DFT results

Calculations on C12H10N2Te2 (P1) with rVV10 yield a volume of 11.6 Å³ per atom.
Calculations on strontium platinum phosphide (Sr$_{4}$Pt$_{3}$P) (Pmm2) with DFT-r2SCAN yield a DOS near E$_{F}$ (about ±0.2 eV) of 0.260 states/eV per atom, a polycrystalline shear modulus in the Voigt-Reuss-Hill approximation of 26.05 GPa, a Hill Young's modulus E$_{H}$ of 66.76 GPa, a Voigt-Reuss-Hill Poisson ratio ν$_{VRH}$ of 0.281, a speed of sound (longitudinal, polycrystalline) of 3.383 km s⁻¹ and a polycrystalline transverse sound velocity of 1.866 km s⁻¹.
With DFT-HSE06, we obtain for PbCd$_{3}$SSe$_{3}$ (P3m1) a calculated band gap of 1.86 eV.
Calculations on manganese cobalt boride (Mn$_{5}$Co$_{3}$B$_{8}$) (Cm) with PET-OMat-S (machine-learned potential) (remark: without LO-TO splitting) yield a highest-frequency Γ mode without LO–TO splitting of 755 cm⁻¹.